DFT results

r2SCAN+rVV10 run on YCl2 [R3m] finished: density of states effective mass for electrons = 3.8 m0, conduction-band effective DOS at 300 K = 1.9e+20 cm^-3, separation between the lowest conduction band and the next one of the same spin = 2.34 eV, absolute energy difference between the majority- and minority-spin conduction band edges = 1.11 eV, hole effective mass mh* = 0.62 m0, hole DOS effective mass = 0.39 m0
DFT-r2SCAN run on CuNd2Ge2O8 [Cm] finished: distance between the nearest germanium and oxygen atoms = 1.75 Å, distance between the nearest copper and oxygen atoms = 1.87 Å, distance between the nearest neodymium and oxygen atoms = 2.33 Å
DFT-r2SCAN run on Fe4ZrGe2 [Pnnm] finished: d ln μ/d ln V of the magnetic moment μ = 0.79, bulk modulus (K) = 146 GPa
DFT-r2SCAN run on TaPdSi [Pnma] finished: distance between the nearest palladium and silicon atoms = 2.40 Å, distance between the nearest tantalum and silicon atoms = 2.68 Å
DFT-r2SCAN run on In9Ni2Ca [P6/mmm] finished: elastic tensor component C11 = 86.1 GPa, elastic tensor component C12 = 66.5 GPa, elastic tensor component C13 = 34.2 GPa, elastic tensor component C33 = 87.7 GPa, elastic tensor component C44 = 11.8 GPa
r2SCAN+rVV10 run on CuVO4 [Imma] finished: density of states effective mass for electrons = 10 m0, conduction-band effective DOS at 300 K = 8.5e+20 cm^-3, CB1–CB2 separation = 0.39 eV, hole effective mass mh* = 1.9 m0, hole DOS effective mass = 3.1 m0, VB effective density of states at 300 K = 1.4e+20 cm^-3
DFT-r2SCAN run on Gd2SrO4 [Fd-3m] finished: pressure derivative of the band gap = 26.6 meV/GPa, theoretical volumetric deformation potential of the energy gap = -2.96 eV, theoretical logarithmic volume derivative of the minimum direct bandgap = -3.04 eV, d ln μ/d ln V of the magnetic moment μ = 0.02, bulk modulus (K) = 111 GPa
r2SCAN+U shifted to the HSE06 gap run on Fe3CrV2P6O24 [P1] finished: refractive index at 589 nm nearly normal to the ab plane = 1.81, refractive index at 589 nm for light polarized at 58° to b = 1.83, refractive index at 589 nm in a direction 31° from the a axis = 1.88